AM05 gives MnRhNiGa in Pmmm (remark: doubtful: it includes the strain energy of another functional's geometry) an E_form of -0.33 eV/atom.

vdW-DF-cx gives Sc4PbAsTe2 in P2/m, no. 10 an E_form of -1.07 eV/atom.

MACE-MPA-0 (machine-learned potential) predicts that PdNi5B2 in Immm, no. 71 has an E_form of -0.18 eV/atom.

DFT-HSE06 predicts that ScSnBr5 in Immm, no. 71 (remark: doubtful: it includes the strain energy of another functional's geometry) has an E_form of -1.39 eV/atom.

AM05 gives WSnO4 in P2_13, no. 198 (remark: doubtful: it includes the strain energy of another functional's geometry) an E_form of -1.85 eV/atom. When WSnO4 (phase not stated) is measured, the formation enthalpy is -1163 kJ/mol (298 K).

DFT (LDA) predicts that ordered Sc0.5Ga2.5BN4 in P3m1, no. 156 (remark: doubtful: it includes the strain energy of another functional's geometry) has an E_form of -1.01 eV/atom.

rev-vdW-DF2 predicts that CrS2 in Pa-3, no. 205 has an E_form of -0.67 eV/atom.

rVV10 gives C12H12N2Po2 in P-1 an E_form of -0.01 eV/atom.

DFT-PBEsol gives MgZnMo2P4 in P-3m1 an E_form of -0.45 eV/atom.

SevenNet-0+D3(BJ) (machine-learned potential) gives ordered Mg0.2Hg0.8S in P3m1, no. 156 (P3m1 configuration, 10% heteroatomic pairs) an E_form of -0.46 eV/atom.

GAM predicts that Zr2Pt6B in Fm-3m, no. 225 has an E_form of -0.64 eV/atom.

DFT-PBEsol predicts that In5GaNAs5 in Cm has an E_form of -0.10 eV/atom.